Computed values

DFT-HSE06 gives a Cl-for-O substitution in cubic yttria (Ia-3, cubic) (charge -1, spin 1, about C1 symmetry, nucleus: Y with 6 O at 2.23 to 2.37 Å, 3.53 Å from the atom with the most spin, mean of 2 alike) (remark: hardly checked against measurements for such a metal; the orbital term is left out, and may be large; the isotropic part lacks core polarization) a ⁸⁹Y Fermi contact coupling a_iso of -12.6 MHz and an anisotropic ⁸⁹Y hyperfine parameter b (A∥ = a + 2b) of -1.64 MHz.
DD-PBE0 on HSE06 geometries predicts that La on Zr's site next to Y on Zr's site in monoclinic ZrO2 (P21/c) (charge -1, spin 1/2, about C1 symmetry, nucleus: Y with 7 O at 2.16 to 2.48 Å, part of the defect, 2.17 Å from the atom with the most spin) (remark: this charge is never the stable one; the isotropic part lacks core polarization) has a ⁸⁹Y Fermi contact coupling a_iso of 7.54 MHz and an anisotropic ⁸⁹Y hyperfine parameter b (A∥ = a + 2b) of -0.51 MHz.